Simulation summary

We ran r²SCAN on Pd6La2Si3 [P-62m] and found that its wavelength at the reflectance minimum is 580 nm and its dip reflectance is 51 %.